GGA-PBEsol predicts that InAlBP3 [Pmn21] has a volume of 18 Å³ per atom.
GGA-PBEsol gives MgCd2ZnSe4 [Pm, no. 6] (at 2 GPa) a volume of 25 Å³ per atom.